Calculated properties

r²SCAN (VASP, relaxed) predicts that the Si0.5Ge0.5/amorphous Ti0.50(Si,Ge)0.50 interface (sample 4) with P in place of Si at site 1 of layer 2 (neighboring atoms: 3 Ge and 1 Si) has a segregation energy with respect to a bulk site of -0.567 eV, a ΦBn shift of -0.202 eV and a volume change on adding the dopant of 0.200 Å³.
r²SCAN (VASP, relaxed) predicts that sample 9 of the contact of amorphous Ti0.50Si0.50 on silicon with Si replaced by As at plane 4, site 4 (4 Si neighbours) has a segregation energy with respect to a bulk site of -0.0448 eV, a ΦBn shift of -0.323 eV and a volume change on adding the dopant of 4.44 Å³.
PET-MAD (a learned potential, unrelaxed) predicts that S in a void on the film side of the a-Ti0.50(Si,Ge)0.50/Si0.5Ge0.5 interface (sample 4, site 3, coordinated by 1 Ti, 3 Ge and 2 Si) has a segregation energy with respect to a bulk site of 1.75 eV.
HSE06 + SOC predicts that the Si0.5Ge0.5/amorphous Ti0.33(Si,Ge)0.67 interface (sample 2) with Ga in place of Si at site 1 of layer 4 (neighboring atoms: 1 Ge and 3 Si) has a segregation energy with respect to a bulk site of 0.0179 eV and a ΦBn shift of 0.683 eV.
r²SCAN (VASP, relaxed) predicts that the In-doped a-Ti0.50(Si,Ge)0.50/Si0.5Ge0.5 contact (sample 3, dopant on Ge site 3 in plane 3, with 2 Ge and 2 Si neighbors) has a segregation energy with respect to a bulk site of -0.336 eV, a ΦBn shift of 0.226 eV and a volume change on adding the dopant of -1.04 Å³.
r²SCAN (VASP, relaxed, force limit: 0.01) predicts that Sb for Si in the film (site 6, with 4 Ti, 1 Ge and 1 Si as neighbours) at a contact of amorphous Ti0.50(Si,Ge)0.50 on Si0.5Ge0.5, sample 12 has a segregation energy with respect to a bulk site of -0.798 eV, a ΦBn shift of 0.0199 eV and a volume change on adding the dopant of 10.3 Å³.
PET-MAD (a learned potential, unrelaxed) predicts that interstitial B in an amorphous Ti0.50Si0.50 contact film on Si (site 1, coordinated to 2 Ti, sample 11) has a segregation energy with respect to a bulk site of 0.485 eV.
PET-MAD (a learned potential, unrelaxed) predicts that substitutional Sn on Si site 9 (8 Ti neighbors) in the amorphous Ti0.62Si0.38 contact film on Si (sample 2) has a segregation energy with respect to a bulk site of -0.0353 eV.
r²SCAN (VASP, relaxed) predicts that C for Ge in the film (site 5, with 4 Ti, 1 Ge and 1 Si as neighbours) at a contact of amorphous Ti0.50(Si,Ge)0.50 on Si0.5Ge0.5, sample 5 has a segregation energy with respect to a bulk site of -0.934 eV, a ΦBn shift of 0.0139 eV and a volume change on adding the dopant of -1.85 Å³.
r²SCAN (VASP, relaxed) gives sample 17 of the contact of amorphous Ti0.50Si0.50 on silicon with Si replaced by In at plane 3, site 4 (4 Si neighbours) a segregation energy with respect to a bulk site of -1.57 eV, a ΦBn shift of 0.340 eV and a volume change on adding the dopant of 4.92 Å³.
r²SCAN (VASP, relaxed) gives sample 4 of the Si0.5Ge0.5/amorphous Ni0.50(Si,Ge)0.50 junction with Si replaced by Se at site 4 of plane 2 (neighbour shell of 1 Ni, 2 Ge and 2 Si) a segregation energy with respect to a bulk site of -2.01 eV, a ΦBn shift of -0.350 eV and a volume change on adding the dopant of 5.86 Å³.
r²SCAN (our DFT code, on VASP's structure) gives sample 2 of the contact of amorphous Co0.50Si0.50 on silicon with Si replaced by Se at plane 2, site 1 (4 Si neighbours) a segregation energy with respect to a bulk site of -1.49 eV and a ΦBn shift of -0.589 eV.
PET-MAD (a learned potential, unrelaxed) predicts that the Ge-site As impurity in the amorphous overlayer of Ti0.50(Si,Ge)0.50/Si0.5Ge0.5 contact sample #11 (site #5, neighbors Ti ×2, Ge ×2, Si ×2) has a segregation energy with respect to a bulk site of -0.487 eV.
PET-MAD (a learned potential, unrelaxed) gives Se for Ge in the film (site 1, with 2 Ti and 3 Ge as neighbours) at a contact of amorphous Ti0.50Ge0.50 on Ge, sample 1 a segregation energy with respect to a bulk site of -1.52 eV.
r²SCAN (VASP, relaxed) gives sample 1 of the contact of amorphous Ni0.50Ge0.50 on germanium with Ge replaced by C at plane 1, site 2 (4 Ge neighbours) a segregation energy with respect to a bulk site of -0.177 eV, a ΦBn shift of -0.037 eV and a volume change on adding the dopant of -15.4 Å³.
PET-MAD (a learned potential, unrelaxed) gives Se for Si in the film (site 6, with 4 Ti and 2 Si as neighbours) at a contact of amorphous Ti0.50Si0.50 on Si, wide sample 5 a segregation energy with respect to a bulk site of -1.46 eV.
r²SCAN (VASP, relaxed) gives sample 17 of the contact of amorphous Ti0.50Si0.50 on silicon with Si replaced by S at plane 3, site 1 (4 Si neighbours) a segregation energy with respect to a bulk site of -0.775 eV, a ΦBn shift of -0.598 eV and a volume change on adding the dopant of -0.484 Å³.
HSE06 + SOC predicts that sample 4 of the contact of amorphous Ti0.33Si0.67 on silicon with Si replaced by P at plane 3, site 1 (4 Si neighbours) has a segregation energy with respect to a bulk site of -0.826 eV and a ΦBn shift of -0.805 eV.
r²SCAN (VASP, relaxed, spin orbit: False) predicts that sample 3 of the contact of amorphous Ni0.50Si0.50 on silicon with Si replaced by In at plane 3, site 1 (4 Si neighbours) has a segregation energy with respect to a bulk site of -0.00394 eV, a ΦBn shift of 0.0856 eV and a volume change on adding the dopant of 6.36 Å³.
r²SCAN (VASP, relaxed) gives sample 4 of the contact of amorphous Y0.33Si0.67 on silicon with Si replaced by Sn at plane 3, site 3 (4 Si neighbours) a segregation energy with respect to a bulk site of -0.0683 eV, a ΦBn shift of 0.0405 eV and a volume change on adding the dopant of 7.27 Å³.
r²SCAN (VASP, unrelaxed, k points: 4) predicts that sample 1 of the contact of amorphous Ti0.33Si0.67 on silicon with Si replaced by Ga at plane 4, site 1 (4 Si neighbours) has a segregation energy with respect to a bulk site of -0.202 eV and a ΦBn shift of 0.543 eV.
HSE06 + SOC gives substitutional B on Si site 3 (4 Si neighbours) in plane 3 of the a-Ti0.50(Si,Ge)0.50/Si0.5Ge0.5 interface (wide sample 6) a segregation energy with respect to a bulk site of -0.294 eV and a ΦBn shift of 0.281 eV.
r²SCAN (VASP, relaxed) predicts that Sb for Si in plane 4 (site 6, with 4 Si as neighbours) at a contact of amorphous Ti0.50Si0.50 on Si, wide sample 6 has a segregation energy with respect to a bulk site of -0.464 eV, a ΦBn shift of -0.392 eV and a volume change on adding the dopant of 6.72 Å³.
HSE06 (VASP, unrelaxed) gives the Sb dopant occupying Si site 3 in plane 1 of an amorphous Co0.50Si0.50 contact to Si (4 Co and 2 Si nearest neighbors, sample 2) a segregation energy with respect to a bulk site of -1.29 eV and a ΦBn shift of -0.308 eV.
HSE06 + SOC predicts that sample 1 of the contact of amorphous Co0.50Si0.50 on silicon with Si replaced by P at plane 5, site 1 (4 Si neighbours) has a segregation energy with respect to a bulk site of -0.775 eV and a ΦBn shift of -0.963 eV.
r²SCAN (VASP, unrelaxed, k points: 4) predicts that sample 1 of the junction between amorphous Ti0.50Ge0.50 and the underlying Ge with one Ga atom in an interstice of the film (site 2, coordination shell of 1 Ti and 5 Ge) has a segregation energy with respect to a bulk site of 1.19 eV and a ΦBn shift of -0.130 eV.
PET-MAD (a learned potential, unrelaxed) gives Al_Si in the film at the a-Ti0.50Si0.50/Si interface (sample 4, site 5, neighbors: 7 Ti, 1 Si) a segregation energy with respect to a bulk site of 0.203 eV.
PET-MAD (a learned potential, unrelaxed) predicts that sample 1 of the junction between amorphous Ti0.50Ge0.50 and the underlying Ge with one Al atom in an interstice of the film (site 1, coordination shell of 3 Ti and 5 Ge) has a segregation energy with respect to a bulk site of 0.0287 eV.
HSE06 + SOC gives Se replacing Si in the amorphous Ti0.50(Si,Ge)0.50 contact film on Si0.5Ge0.5 (site 37, 6 Ti and 1 Si neighbors, wide sample 9) a segregation energy with respect to a bulk site of -2.91 eV and a ΦBn shift of -0.00139 eV.